Computed values

amorphous indium gallium zinc oxide with an atomic ratio of In:Ga:Zn = 1:3:6, Ga atom (bonded to 5 O; 3.16 Å from the defect) at interstitial H (charge -1; as a hydroxyl; nearest metals Ga at 2.4 Å, Zn at 2.5 Å, Zn at 2.6 Å, Zn at 2.7 Å and Ga at 2.9 Å) / DFT-r2SCAN (remark: such values missed their lab check; a learned potential made the glass; metals trap two of the electrons, and in HSE06 such forms are almost never as stable as charge +1; includes a lasting rearrangement of the glass) / ⁷¹Ga C_Q 17.1 MHz / EFG asymmetry parameter η 0.64
Ru(0001) slab with an ordered (2×2) overlayer of O adatoms in threefold hcp positions (¼ monolayer), surface Ru atom (bonded to H and 9 Ru; 1.2 Å below the adsorbate-free surface's top heavy atom) beside reacted HI (split into I (on Ru) and H (on Ru)), adsorption density 0.99 nm⁻² / r2SCAN+rVV10 (remark: other products may be lower) / r(Ru-H) 1.86 Å / minimum bond distance r_min(Ru–Ru) 2.56 Å / Ru-Ru bond length (max) 2.73 Å
reaction Hf(N(CH3)2)2(NH3)* → Hf(N(CH3)2)(NH3)* + N(CH3)2* on Hf/N-terminated HfN(100) / rev-vdW-DF2 (remark: the program warned about an electronic state) / hafnium-nitrogen distance in the activated complex (bond being broken) 3.38 Å / abs(ν_imag) at the TS, rigid slab 121 cm⁻¹ / Bader charge on the adsorbate in the transition state (net) -0.55 e / ZPE correction to E_a,fwd -0.05 eV
Al-enriched APB on (1 1 1) with fault vector 1/2[1 -1 1] in CsCl-type OsAl / RPBE (remark: not checked against measurements) / E_APB with the Al chemical potential fixed at its elemental value -0.084 J/m²